First-principles data

r2SCAN+rVV10 predicts that ZrAu2RbCsTe4 in P2 has a nearest neighbours (Au–Te) of 2.77 Å, a nearest neighbours (Zr–Te) of 2.77 Å, a nearest neighbours (Cs–Te) of 3.82 Å and a nearest neighbours (Rb–Te) of 3.83 Å.
DFT-r2SCAN gives Y2TiNi3Ge4 in P-4m2 a nearest neighbours (Ni–Ge) of 2.36 Å, a nearest neighbours (Ti–Ge) of 2.53 Å and a nearest neighbours (Y–Ni) of 3.08 Å.
DFT-r2SCAN gives the strontium lanthanum indium oxide SrLaInO4 in Pca2_1 a nearest neighbours (In–O) of 2.15 Å, a nearest neighbours (La–O) of 2.38 Å and a nearest neighbours (Sr–O) of 2.41 Å.
DFT-r2SCAN predicts that the nickel tin germanide Ni9Sn2Ge in P4/mmm has a nearest neighbours (Ni–Ge) of 2.48 Å, a nearest neighbours (Ni–Ni) of 2.48 Å and a nearest neighbours (Ni–Sn) of 2.58 Å.
DFT-r2SCAN predicts that KGaO2 in Pbca has a nearest neighbours (Ga–O) of 1.84 Å and a nearest neighbours (K–O) of 2.62 Å.
r2SCAN+rVV10 predicts that C4H7N3O5S in Cc has a nearest neighbours (H–N) of 1.02 Å, a nearest neighbours (H–O) of 1.02 Å, a nearest neighbours (C–H) of 1.08 Å, a nearest neighbours (C–O) of 1.24 Å, a nearest neighbours (C–N) of 1.31 Å and a nearest neighbours (O–S) of 1.46 Å.
DFT-r2SCAN gives CaCu6Au6 intermetallic in Immm a nearest neighbours (Cu–Cu) of 2.56 Å, a nearest neighbours (Cu–Au) of 2.63 Å and a nearest neighbours (Ca–Au) of 2.99 Å.
DFT-r2SCAN gives Sc4Pt3Zn intermetallic in R-3m a nearest neighbours (Sc–Pt) of 2.79 Å and a nearest neighbours (Sc–Zn) of 2.87 Å.